Calculated properties

## monoclinic TiZr$_2$S$_5$Se in Cm, #8, (001) plane strained biaxially by -2.25%
rev-vdW-DF2 results
V/N: 21.1 Å3/atom

## Cs2LiCoC6N6 in Fm-3m
PET-OMat-S (machine-learned potential) results
V/N: 18.6 Å3/atom